Computed values

amorphous SiO2 with 4.1 OH per nm², bis(ethylcyclopentadienyl)ruthenium adsorbed on a full inhibitor layer of trimethoxy(propyl)silane (bound by Si(nPr)(OMe)3 + H* → SiC5H13O2* + CH4O; 2.8 per nm²), 1.45 nm² cell, gas at 10 Pa; transition-state theory on rev-vdW-DF2//r2SCAN+rVV10 (remark: not checked against measurements; one patch of a glass that a learned potential made; the slab has a lower form; with estimated vibrations); log10 θ_eq of the intact molecule at 250 °C, neglecting reactions -9.6
bare Ru(0001), H2O adsorbed on a full inhibitor layer of benzaldehyde (bound by benzaldehyde → C7H5O* + ½ H2; 2.5 per nm²), 1.57 nm² cell, gas at 10 Pa; transition-state theory on optB88-vdW//r2SCAN+rVV10 (remark: r2SCAN+rVV10 missed its lab check on layers' densities and losses; includes a rearrangement of the surface); log10 θ_eq of the intact molecule at 250 °C, neglecting reactions -7.7